* CsSbH₂Cl₈ [P-1]: r2SCAN+rVV10 NN H–Cl separation 1.30 Å, NN Sb–Cl separation 2.38 Å, NN Cs–Cl separation 3.58 Å
* Ag₂H₂P₂O₇ [Fddd]: r2SCAN NN H–O separation 1.19 Å, NN P–O separation 1.51 Å, NN Ag–O separation 2.44 Å
* CsPbInBr4 [I4mm]: r2SCAN+rVV10 NN Pb–Br separation 2.84 Å, NN In–Br separation 2.88 Å, NN Cs–Br separation 3.42 Å
* IrMo₃Zr₂ [P6₃/mmc]: r2SCAN shortest Mo–Mo bond length 2.54 Å, NN Mo–Ir separation 2.74 Å, NN Zr–Ir separation 3.06 Å
* MgTl₃Rb₃Cl₈ [R-3m]: r2SCAN+rVV10 NN Mg–Cl separation 2.55 Å, NN Tl–Cl separation 3.16 Å, NN Rb–Cl separation 3.19 Å
* La2CoIr3P4 [P-4m2]: r2SCAN NN Ir–P separation 2.36 Å, NN Co–P separation 2.43 Å, NN La–P separation 3.14 Å
* AgGa2Al9 [P4/mmm]: r2SCAN shortest Al–Al bond length 2.72 Å, shortest Ga–Ga bond length 2.72 Å, NN Ag–Ga separation 2.75 Å
* Ti₂Si [P-62m]: r2SCAN NN Ti–Si separation 2.48 Å
* In₃Sr₉N₂ [P-3m1]: r2SCAN NN Sr–N separation 2.49 Å, NN Sr–In separation 3.77 Å
* AuY₃S₆ [P-1]: r2SCAN NN Au–S separation 2.37 Å, NN Y–S separation 2.71 Å
* V₃ScB₈ [P6/mmm]: r2SCAN shortest B–B bond length 1.74 Å, NN V–B separation 2.28 Å, NN Sc–B separation 2.49 Å
* MgYLa₆ [P4/mmm]: r2SCAN shortest La–La bond length 3.69 Å, NN La–Mg separation 3.69 Å, NN La–Y separation 3.70 Å
* Sc₄PS₄ [I4/m]: r2SCAN NN Sc–P separation 2.53 Å, NN Sc–S separation 2.58 Å
* Li2PdGa [F-43m]: r2SCAN NN Li–Ga separation 2.62 Å, NN Li–Pd separation 2.62 Å
* Al₂Ga₉Mg₃ [Immm]: r2SCAN shortest Ga–Ga bond length 2.57 Å, NN Ga–Al separation 2.70 Å, NN Mg–Ga separation 2.96 Å
* Bi₂Na₈Te [Immm]: r2SCAN+rVV10 NN Na–Te separation 3.11 Å, shortest Na–Na bond length 3.15 Å, NN Na–Bi separation 3.21 Å
* Sn₅Nb₆Er [R-3m]: r2SCAN shortest Nb–Nb bond length 2.81 Å, NN Nb–Sn separation 2.90 Å, NN Er–Sn separation 2.97 Å
* In₂VTi₃ [Cmmm]: r2SCAN NN Ti–V separation 2.80 Å, NN Ti–In separation 2.87 Å, shortest In–In bond length 2.92 Å
* Cu₃YBa₄O₉ [Pm-3n]: r2SCAN NN Cu–O separation 1.82 Å, NN Y–O separation 2.21 Å, NN Ba–O separation 2.85 Å
* InAu₂Ni₂ [P4/mbm]: r2SCAN shortest Ni–Ni bond length 2.37 Å, NN Ni–In separation 2.56 Å, NN Ni–Au separation 2.65 Å
* NiIrO4 [Cmmm]: r2SCAN+U NN Ir–O separation 1.84 Å, NN Ni–O separation 2.00 Å
* Cu₅HfSc₄ [P4/mmm]: r2SCAN NN Hf–Cu separation 2.77 Å, NN Sc–Cu separation 2.79 Å
* ScHO [F-43m]: r2SCAN NN Sc–H separation 2.12 Å, NN Sc–O separation 2.12 Å
* Ni₃Zr₃Sb₄ [I-43d]: r2SCAN NN Ni–Sb separation 2.53 Å, NN Zr–Ni separation 2.78 Å
* Pt₆RhZr [P4/mmm]: r2SCAN shortest Pt–Pt bond length 2.77 Å, NN Rh–Pt separation 2.80 Å, NN Zr–Pt separation 2.80 Å
* VCdO₃F [P2₁/m]: r2SCAN NN V–O separation 1.62 Å, NN V–F separation 2.13 Å, NN Cd–O separation 2.21 Å
* Ra2Fe(HP2O7)(P2O7) [P1]: r2SCAN+U NN H–O separation 1.04 Å, NN P–O separation 1.50 Å, NN Fe–O separation 1.99 Å, NN Ra–O separation 2.75 Å
* Sc₃C₂Sb [P6₃/mmc]: r2SCAN NN Sc–C separation 2.22 Å, NN Sc–Sb separation 3.22 Å
* Be₂UBa₂P₄ [C2/m]: r2SCAN NN Be–P separation 2.23 Å, NN U–P separation 2.76 Å, NN Ba–P separation 3.20 Å
* HgK₂TeSe [P2₁/m]: r2SCAN+rVV10 NN Hg–Se separation 2.55 Å, NN Hg–Te separation 2.85 Å, NN K–Se separation 3.21 Å
* TlCu2GaS4 [I-42m]: r2SCAN NN Cu–S separation 2.30 Å, NN Ga–S separation 2.30 Å, NN Tl–S separation 2.58 Å
* Ru₂GdSi₂ [I4/mmm]: r2SCAN NN Ru–Si separation 2.37 Å, NN Gd–Ru separation 3.18 Å